{"formula": "magnesium zinc cadmium oxide (Mg₂ZnCd₂O₅)", "sg": "Cm, No. 8", "xc": "DFT-r2SCAN", "energy of mixing from Mg2Zn3O5 and Mg2Cd3O5 in the Imm2 structure [meV/atom]": 4.142}